{"formula": "MnSi₂Te₄(0001) surface", "sg": "R-3m, #166", "xc": "r2SCAN+rVV10", "E_surf [J m-2]": 0.17}
{"formula": "Mg-Hf-Co compound MgHfCo₄", "sg": "F-43m, #216", "case": "(210) facet", "xc": "DFT (r2SCAN)", "E_surf [J m-2]": 2.32}
{"formula": "La6As5Se", "sg": "C2/m", "case": "(131) surface", "xc": "DFT (r2SCAN)", "E_surf [J m-2]": 0.64}
{"formula": "Na-Ba-Ag compound Na₂₃Ba₆Ag", "sg": "Fm-3m, #225", "case": "(110) facet", "xc": "DFT (r2SCAN)", "E_surf [J m-2]": 0.28}
{"formula": "Mg₂Si₅N₈(100) surface", "sg": "Pmn2₁, #31", "xc": "DFT (r2SCAN)", "E_surf [J m-2]": 2.21}
{"formula": "Sr-Au-Cd compound SrAu₄Cd₂", "sg": "I4/mmm, #139", "case": "(312) facet", "xc": "DFT (r2SCAN)", "E_surf [J m-2]": 0.82}
{"formula": "Zr-Co-Cu compound Zr₄CoCu", "sg": "P4/mcc, #124", "case": "(100) facet", "xc": "DFT (r2SCAN)", "E_surf [J m-2]": 1.60}
{"formula": "yttrium rhodium germanide YRh₂Ge₂", "sg": "I4/mmm, #139", "case": "(001) facet", "xc": "DFT (r2SCAN)", "E_surf [J m-2]": 1.29}